Simulation summary

[GGA-PBE] Mn3SeO6 (R-3), at the lattice parameters of Mn3TeO6: average nearest-neighbor distance = 2.038 angstrom, average Se-site bond length (6 nearest neighbors) = 2.047 angstrom
[GGA-PBEsol] PtZrSSe3, atomically thin sheet, ε_biax = +1.5% in plane: average nearest-neighbor distance = 2.509 angstrom, distance between the outermost atomic planes = 3.262 angstrom, minimum distance from Zr to its nearest neighbors = 2.500 angstrom, longest Zr–X distance (X = first-shell neighbor) = 2.800 angstrom